## Nb2O5 (space group P-1), pressure: 4 GPa
r²SCAN+D3(BJ) results
hole mass (harmonic mean over directions): 1.910 m_e

## SbAs5S3Se6 (space group Cm), +3% uniaxial deformation along [100], cell otherwise fixed
r²SCAN+D3(BJ) results
hole mass (harmonic mean over directions): 0.393 m_e
energy relative to the unstrained cell: 0.600 meV/atom
uniaxial stress, positive in tension: 0.535 GPa

## AlSiO3 (space group P-31m), (0001) biaxial strain, ε = +1%
r2SCAN results
hole mass (harmonic mean over directions): 0.860 m_e
energy relative to the unstrained cell: 2.716 meV/atom
mean in-plane stress, positive in tension: 4.293 GPa

## Zn5PbSe6 (space group P3m1), constrained to the PbZn5S6 lattice
r²SCAN+D3(BJ) results
hole mass (harmonic mean over directions): 0.486 m_e

## AgScSe2 (space group P42/m)
PBEsol results
hole mass (harmonic mean over directions): 1.019 m_e
elastic constant C11: 22.50 GPa
elastic constant C12: 12.66 GPa
elastic constant C13: 2.24 GPa
elastic constant C33: 47.91 GPa

## BP (space group P63/mmc), (0001) biaxial strain, ε = -1.5%
LDA results
hole mass (harmonic mean over directions): 0.282 m_e

## trirutile-type Ta2MgO6, (001) biaxial strain, ε = -3%
r2SCAN results
hole mass (harmonic mean over directions): 1.759 m_e
energy relative to the unstrained cell: 23.88 meV/atom
mean in-plane stress, positive in tension: -11.51 GPa

## MgSn5O6 (space group P4mm), +2% biaxial strain in the (001) plane, other dimensions held
r2SCAN results
hole mass (harmonic mean over directions): 1.423 m_e

## ordered Hf0.75Zr0.25O2 (space group I-42m), (001) biaxial strain, ε = +2%
vdW-DF-cx results
remark: doubtful
hole mass (harmonic mean over directions): 1.422 m_e

## SnCa4GeSe6 (space group C2/m)
LDA results
hole mass (harmonic mean over directions): 0.328 m_e

## PbCO3 (space group Pmmn), pressure: 8 GPa
revTPSS results
remark: doubtful
hole mass (harmonic mean over directions): 2.310 m_e

## TlInF6 (space group R-3)
WC results
remark: doubtful
hole mass (harmonic mean over directions): 2.164 m_e